## Mn4Pd5Ag in #123
WC results
remark: not the ground state
near-Fermi-level density of states (DOS, window half-width ≈ 0.4 eV): 0.451 states/eV per atom
DOS spin polarization near EF: -27.94 %
maximum site-projected spin moment: 3.980 μ_B